- RuAl [Pm-3m, No. 221], S at the Ru position: DFT-PBEsol (remark: not checked against measurements) relative formation energy of S (most stable site = 0) under extreme Ru-rich conditions, at which a native defect forms at no energy cost 2.53 eV, relative formation energy of S (most stable site = 0) under extreme Al-rich conditions, at which a native defect forms at no energy cost 0.26 eV, formation energy relative to the most stable S site, at the midpoint of the chemical potential range 1.39 eV
- BN [F-43m, No. 216], Ru at the B position: G0W0@r2SCAN + r2SCAN relaxation energies (remark: less sure for a partly filled d or f shell; a charge may not be stable; an unsure finite-size correction; the host's gap may be too narrow; not converged with the cell's size; not checked against measurements) (2+/1+) double donor level above the valence band 0.24 eV
- gas-phase dissociative ionization e⁻ + Ge(iPr)Cl3 → GeCl3 + iPr⁺ + 2 e⁻: ωB97M-V//ωB97X-D3(BJ) (remark: not checked against measurements) minimum energy thermochemically required for the reaction at 0 K 10.38 eV
- dissociative attachment process e + InH2I → I + InH2⁻ in the gas phase: CCSD(T)//ωB97X-D3(BJ) (remark: not checked against measurements) minimum energy thermochemically required for the reaction at 0 K 1.62 eV
- a-SiO2 (4.1 OH/nm²), bis(ethylcyclopentadienyl)ruthenium adsorbed on a full inhibitor layer of trimethoxy(phenyl)silane (bound by SiPh(OMe)3 + H* → SiC8H11O2* + CH4O; 2.1 per nm²), less one molecule per cell,, surface cell area 1.45 nm², p = 10 Pa: transition-state theory on HSE06-D3(BJ)//r2SCAN+rVV10 (remark: not checked against measurements; one patch of a glass that a learned potential made; the reference layer relaxed to a lower form; the slab has a lower form; with estimated vibrations) log10 of the equilibrium fractional coverage of the molecular (non-dissociated) precursor state at 250 °C, ignoring its reactions -5.1
- La2Ni2Zn [Immm], r2SCAN structure, axes a < b < c: LAK G/A (ballistic) across (111) 0.479 ×10¹⁵ S/m²
- gas-phase electron-impact dissociative ionization e + SeCl2 → SeCl⁺ + Cl + 2e: PBE0-D3(BJ)//ωB97X-D3(BJ) (remark: not checked against measurements) minimum energy thermochemically required for the reaction at 0 K 11.79 eV
- nitrided SiO2 on the 4H-SiC{0001} faces, Si atom (bonded to 3 O at 1.64 to 1.65 Å and 1 Si at 2.53 Å; 1.3 Å from the defect's centre; 5.8 Å into the amorphous SiO2 from the interface at the C face (000-1) of 4H-SiC) at an O vacancy (charge 0; 5.4 Å into the amorphous SiO2 from the interface at the Si face (0001) of 4H-SiC) in a stack: PBEsol ΔSCF on HSE06 geometries (remark: atoms' shifts narrowly missed their lab check; one small model of the interface; the frozen core made Si's shifts 12% too large in test molecules) Si 2p core-level shift relative to the same atom in the defect-free structure -0.58 eV, contribution of initial-state effects to the silicon 2p XPS shift compared with the same atom without the defect -0.06 eV, ΔEB^final(Si 2p), screening term only, vs. the same atom without the defect -0.52 eV
- glassy InGaZnO4, nearest metal to an H on metal at an O vacancy holding two H (charge 0): DFT (r2SCAN) (remark: such values missed their lab check; a learned potential made the glass; some sites include a lasting rearrangement of the glass) mean abs(C_Q) of ⁷¹Ga for 7 sites with Ga as that atom 14.6 MHz, absolute ⁷¹Ga C_Q (lowest of 7 sites where that metal is Ga) 7.8 MHz, largest absolute ⁷¹Ga NQCC (C_Q) across 7 sites where that atom is Ga 25.9 MHz, 1σ dispersion of the absolute quadrupole coupling constant C_Q of gallium-71 over 7 sites occupied by gallium 6.7 MHz
- bare molybdenum(110), reaction Mo(MeCp)(CO)2(NO) → Mo(MeCp)(CO)2* + NO* (Mo(MeCp)(CO)2(NO) = dicarbonyl(methylcyclopentadienyl)(nitrosyl)molybdenum), lateral cell area: 1.12 nm²: RPBE//r2SCAN+rVV10 (remark: r2SCAN+rVV10 missed its lab check on barriers) ΔE‡ relative to the separated reactants -1.97 eV
- (0001) slab in vacuum with 6 cation layers cleaved from bulk wurtzite AlN (space group P6_3mc), 2 by 2 cell, the positive face taking up 3 F⁻ and the negative face the same number of H⁺ for every 33 Å²: r2SCAN+rVV10 (remark: not checked against measurements) bulk-normalized polar displacement at the slab center (component along the bulk polarization) 104 %, magnitude of the in-plane cation–anion polar displacement at the film center 0.000 Å, cation off-centring towards the positive face, measured relative to the anions at the film centre 0.613 Å
- wurtzite-type AlN with zinc substituted on 16.7% and hafnium on 16.7% of the cation sites, (0001) film, biaxial strain ε = -1%, one Al32Zn8Hf8N48 quasirandom cell, no domain walls: DFT (LDA) (remark: not checked against measurements) elastic tensor component C11 326 GPa, elastic tensor component C12 156 GPa, elastic tensor component C13 133 GPa, elastic tensor component C33 281 GPa, elastic tensor component C44 85 GPa
- clean (010) face of orthorhombic NiSi (Pnma, shortest axis b), C atom (bonded to H and 2 C, and to Si of the surface) of intact adsorbed Pt(MeCp)Me3, coverage 0.89 × 10¹⁴ cm⁻²: r2SCAN ΔSCF on r2SCAN+rVV10 geometries (remark: its lab check passed, but had no case like this; the thin slab distorts; the surface is metastable, as it has a lower form; partly dissociated, with a bond stretched by over 18%; at best metastable, as a reacted form is lower) C 1s binding energy (referenced to the Fermi level, calibrated to one measured line) 284.47 eV
- reaction Ti(N(CH3)2)4(g) + 3 Al(CH3)3(g) → Al3Ti(s) + 4 CH3NCH2(g) + 5/2 C2H6(g) + 4 CH4(g): ωB97M(2) with measured sublimation enthalpies and rev-vdW-DF2's formation energy of the solid (remark: the same calculation in ωB97M-V missed its lab check) ΔrH(298 K) 0.72 eV
- gas-phase dissociation MgH(vinyl) → Mg(vinyl) + H: ωB97M-V//ωB97X-D3(BJ) (remark: not checked against measurements) BDE at 0 K 3.07 eV
- Si, pair made of an Al substitutional and a Ga substitutional, charge -1, spin 1/2, about C3v symmetry, nucleus: Si with 4 Si at 2.35 to 2.36 Å, 6.09 Å from the atom with the most spin, mean of 3 alike: PBEsol on HSE06 geometries (remark: the isotropic part lacks core polarization) isotropic hyperfine interaction with the ²⁹Si nucleus -12.8 MHz, ²⁹Si anisotropic HFCC A_aniso (A∥ = A_iso + 2A_aniso) -3.53 MHz